DFT results

According to DFT (PBE), ordered Cd0.5Hg0.25Zn0.25Se (#8) has a lowest optical phonon at the zone centre (negative if imaginary) of 24.58 cm⁻¹.

At the DFT (LDA) level, α-NiS (#194) ((0001) plane strained biaxially by -2.4%) shows a lowest optical phonon at the zone centre (negative if imaginary) of 131.4 cm⁻¹.

At the DFT (PBE) level, Tl2Te5 (#87) shows a lowest optical phonon at the zone centre (negative if imaginary) of 21.80 cm⁻¹.

At the DFT (PBEsol) level, ordered Ta0.5Nb0.5S4 (#89) shows a lowest optical phonon at the zone centre (negative if imaginary) of 146.8 cm⁻¹.

At the DFT (PBE) level, TiMoN2 (#164) (under an applied pressure of 15 GPa) shows a lowest optical phonon at the zone centre (negative if imaginary) of 242.3 cm⁻¹.

According to PET-OMat-S (machine-learned potential), B3P2Sb (#156) has a lowest optical phonon at the zone centre (negative if imaginary) of 121.8 cm⁻¹.

According to DFT (PBE), OsRuAs4 (#10) (-0.75% [001] uniaxial strain) has a lowest optical phonon at the zone centre (negative if imaginary) of 128.8 cm⁻¹.

At the DFT (LDA) level, a freestanding sheet of ordered Hf0.5Zr0.5Se2 (in-plane strain: +3%, biaxial) shows a lowest optical phonon at the zone centre (negative if imaginary) of 46.34 cm⁻¹.

According to PET-OMat-S (machine-learned potential), In2GaAsSb2 (P3m1) (-1% uniaxial strain along [1-100]) has a lowest optical phonon at the zone centre (negative if imaginary) of 31.81 cm⁻¹.

According to PET-OMat-S+D3(BJ) (machine-learned potential), ordered Zn0.75Hg0.25S0.75Se0.25 (#6) has a lowest optical phonon at the zone centre (negative if imaginary) of 14.19 cm⁻¹.

According to rev-vdW-DF2, NbAl (Cmmm) has a lowest optical phonon at the zone centre (negative if imaginary) of 160.6 cm⁻¹.

At the PET-OMat-S (machine-learned potential) level, HfTiMoN3 (#156) shows a lowest optical phonon at the zone centre (negative if imaginary) of 103.5 cm⁻¹.

According to DFT (PBEsol), CrB-type NiB (+0.75% [001] uniaxial strain) has a lowest optical phonon at the zone centre (negative if imaginary) of 204.7 cm⁻¹.

According to DFT (PBE), Al3AsSb2 (#156) ((11-20) plane strained biaxially by +1.5%) has a lowest optical phonon at the zone centre (negative if imaginary) of 48.26 cm⁻¹.

According to PBE+D3(BJ), YOI (#129) (in the unit cell of LaOI) has a lowest optical phonon at the zone centre (negative if imaginary) of 37.58 cm⁻¹, a mean electronic relative permittivity of 4.692, a long-wavelength refractive index (mean over directions) of 2.166 and a birefringence (extraordinary less ordinary index) of -0.214.

According to PET-MAD-S 1.6 (machine-learned potential), a sheet of MoSe2 (on the lattice of MoS2) has a lowest optical phonon at the zone centre (negative if imaginary) of 160.6 cm⁻¹.

At the MACE-MPA-0 (machine-learned potential) level, GdGa2AlO6 (#146) shows a lowest optical phonon at the zone centre (negative if imaginary) of 125.8 cm⁻¹.

According to CHGNet 0.3.0 (machine-learned potential), Te2MoO9 (#123) has a lowest optical phonon at the zone centre (negative if imaginary) of -142.5 cm⁻¹.

At the DFT (PBE) level, ordered Zr0.5Hf0.5O2 (#115) ((001) plane strained biaxially by -1%) shows a lowest optical phonon at the zone centre (negative if imaginary) of 79.86 cm⁻¹.

According to DFT (LDA), alpha-SnO (P4/nmm) (+1% biaxial strain in the (001) plane) has a lowest optical phonon at the zone centre (negative if imaginary) of 111.8 cm⁻¹.

According to PBE+D3(BJ), zinc-blende CdTe (F-43m) (+1.2% uniaxial strain along [001]) has a lowest optical phonon at the zone centre (negative if imaginary) of 140.1 cm⁻¹.

At the PET-MAD-S 1.6 (machine-learned potential) level, ordered Ga0.5Al0.5As0.5Sb0.5 (#160) shows a lowest optical phonon at the zone centre (negative if imaginary) of 60.52 cm⁻¹.

According to PW91, wurtzite ZnO (uniaxial strain ∥ [1-100]: +2%, transverse dimensions constant) has a lowest optical phonon at the zone centre (negative if imaginary) of 90.94 cm⁻¹.

At the DFT (PBE) level, Sc2O3 (#160) shows a lowest optical phonon at the zone centre (negative if imaginary) of 128.5 cm⁻¹.